{"compound": "CoPt3Ni4", "space_group": "P4/mmm", "method": "SevenNet-l3i5 (machine-learned potential)", "formation energy [eV per atom]": -0.06}
{"compound": "monoclinic Ni-Pd-Au-Al compound Ni₇PdAu₆Al₂", "space_group": "C2, monoclinic", "method": "PET-OMat-S (machine-learned potential)", "formation energy [eV per atom]": -0.16}
{"compound": "orthorhombic Ba-Mg-Cd-Au compound Ba₃Mg₂Cd₂Au₄", "space_group": "Imm2, orthorhombic", "method": "SevenNet-0 (machine-learned potential)", "formation energy [eV per atom]": -0.60}
{"compound": "orthorhombic In₄PAsSb₂", "space_group": "Amm2, orthorhombic", "method": "OFR2", "formation energy [eV per atom]": -0.21}